{"compound": "bare m-ZrO2(-111) surface", "system": "surface Zr atom (bonded to 6 O, and to N of the adsorbate; 0.8 Å below the adsorbate-free surface's top heavy atom) beside intact adsorbed SiMe3(NMe2), θ = 0.75 nm⁻²", "method": "HSE06 ΔSCF on r2SCAN+rVV10 geometries", "remark": "its lab check passed, but had no case like this; less sure for a transition metal in a compound", "Zr 3d5/2 binding energy shift relative to the substrate peak [eV]": -0.11}
{"compound": "(101)-oriented α-cristobalite SiO2 with a single-silanol surface concentration of 4.9 × 10¹⁴ cm⁻²", "system": "Zr atom (in C7H12NZr; bonded to H, N and 5 C, and to O of the surface) of the adsorbed product of the step O-Zr(C5H5)(NMe2)2* → O-ZrH(C5H5)(NMe2)* + MeN=CH2 (earlier: ZrCp(NMe2)3 binds at O-H and loses NMe2 as HNMe2), θ = 0.61 nm⁻²", "method": "HSE06 ΔSCF on r2SCAN+rVV10 geometries", "remark": "not checked against measurements; the product may have lower forms; less sure for a transition metal in a compound", "core-level Zr 3d5/2 binding-energy shift (relative to Zr bonded to 3 N and 5 C in gaseous ZrCp(NMe2)3) [eV]": 1.11}
{"compound": "bare, unpassivated (0001) surface of the α polymorph of Al2O3", "system": "Zr atom (in C6H18N3Zr; bonded to 3 N, and to 3 O of the surface) of reacted ZrCp(NMe2)3 (split into C6H18N3Zr (on Al and O) and C5H5 (on Al)), θ = 0.73 nm⁻²", "method": "r2SCAN ΔSCF on r2SCAN+rVV10 geometries", "remark": "not checked against measurements; other products may be lower; less sure, as electrons probably drifted into a level that the hole pulls down; less sure for a transition metal in a compound", "core-level Zr 3d5/2 binding-energy shift (relative to Zr bonded to 3 N and 5 C in gaseous ZrCp(NMe2)3) [eV]": 1.31, "final-state (screening) part of the Zr 3d5/2 shift (relative to Zr bonded to 3 N and 5 C in gaseous ZrCp(NMe2)3) [eV]": -0.62}
{"compound": "clean Si(100)-p(2×2) with buckled dimers", "system": "Zr atom (bonded to 3 N and 5 C, and to Si of the surface) of intact adsorbed ZrCp(NMe2)3, θ = 0.85 nm⁻²", "method": "PBEsol ΔSCF on r2SCAN+rVV10 geometries", "remark": "not checked against measurements; partly dissociated, with a bond stretched by over 18%; less sure, as electrons probably drifted into a level that the hole pulls down; less sure for a transition metal in a compound", "core-level Zr 3d5/2 binding-energy shift (relative to Zr bonded to 3 N and 5 C in gaseous ZrCp(NMe2)3) [eV]": 0.76}
{"compound": "bare NiAl(110)", "system": "Zr atom (bonded to 4 Cl, and to Ni of the surface) of intact adsorbed ZrCl4, coverage 1.08 per nm²", "method": "r2SCAN ΔSCF on r2SCAN+rVV10 geometries", "remark": "not checked against measurements; less sure for a transition metal in a compound", "XPS chemical shift of Zr 3d5/2 vs. Zr bonded to 4 Cl in ZrCl4(g) (adsorbate-free surface work function added) [eV]": -3.89, "initial-state component of the Zr 3d5/2 XPS chemical shift with respect to Zr coordinated by 4 Cl in gaseous ZrCl4, after addition of the adsorbate-free substrate's work function [eV]": -0.67, "Zr 3d5/2 binding-energy shift due to final-state effects, relative to zirconium bonded to 4 chlorine atoms in gaseous ZrCl4, after adding the work function of the surface without adsorbates [eV]": -3.22}
{"compound": "Mo(110), with half a layer of O in threefold hollows (2×1)", "system": "Zr atom (bonded to 4 N, and to 2 O of the surface) of intact adsorbed Zr(NMe2)4, coverage 0.89 per nm²", "method": "RPBE ΔSCF on r2SCAN+rVV10 geometries", "remark": "not checked against measurements; partly dissociated, with a bond stretched by over 18%; less sure for a transition metal in a compound", "core-level Zr 3d5/2 binding-energy shift (relative to Zr bonded to 4 N in gaseous Zr(NMe2)4, after adding the adsorbate-free surface's work function) [eV]": 0.52}
{"compound": "β-Si3N4(0001) with 6.0 NH2 and 6.0 NH per nm²", "system": "Zr atom (in C9H17N2Zr; bonded to 2 N and 5 C, and to N of the surface) of the adsorbed product of the step N-H* + ZrCp(NMe2)3 → N-Zr(C5H5)(NMe2)2* + HNMe2, coverage 0.67 per nm²", "method": "HSE06 ΔSCF on r2SCAN+rVV10 geometries", "remark": "not checked against measurements; the product may have lower forms; less sure for a transition metal in a compound", "core-level Zr 3d5/2 binding-energy shift (relative to Zr bonded to 3 N and 5 C in gaseous ZrCp(NMe2)3) [eV]": -0.82}
{"compound": "clean TiN(100)", "system": "Zr atom (bonded to 4 Cl, and to N of the surface) of intact adsorbed ZrCl4, θ = 0.86 nm⁻²", "method": "RPBE ΔSCF on r2SCAN+rVV10 geometries", "remark": "not checked against measurements; less sure for a transition metal in a compound", "XPS chemical shift of Zr 3d5/2 vs. Zr bonded to 4 Cl in ZrCl4(g) (adsorbate-free surface work function added) [eV]": -6.04}
{"compound": "bare MgO(100)", "system": "Zr atom (bonded to 4 Cl, and to O of the surface) of intact adsorbed ZrCl4, coverage 0.71 per nm²", "method": "PBEsol ΔSCF on r2SCAN+rVV10 geometries", "remark": "not checked against measurements; a bond of the surface opens; less sure, as electrons probably drifted into a level that the hole pulls down; less sure for a transition metal in a compound", "Zr 3d5/2 XPS peak shift in binding energy, referenced to Zr with 4 bonded Cl neighbours in ZrCl4 vapour [eV]": -2.45}
{"compound": "amorphous InGaZnO4 with 6.9 OH per nm²", "system": "Zr atom (bonded to 4 Cl, and to 2 O of the surface) of intact adsorbed ZrCl4, coverage 0.86 per nm²", "method": "PBEsol ΔSCF on r2SCAN+rVV10 geometries", "remark": "not checked against measurements; one small patch, and a learned potential made the glass; the surface is metastable, as it has a lower form; a bond of the surface opens; less sure for a transition metal in a compound", "Zr 3d5/2 XPS peak shift in binding energy, referenced to Zr with 4 bonded Cl neighbours in ZrCl4 vapour [eV]": -2.90}
{"compound": "bare Ru(0001)", "system": "Zr atom (bonded to 4 Cl, and to Ru of the surface) of intact adsorbed ZrCl4, coverage 0.99 per nm²", "method": "RPBE ΔSCF on r2SCAN+rVV10 geometries", "remark": "not checked against measurements; less sure for a transition metal in a compound", "XPS chemical shift of Zr 3d5/2 vs. Zr bonded to 4 Cl in ZrCl4(g) (adsorbate-free surface work function added) [eV]": -4.13}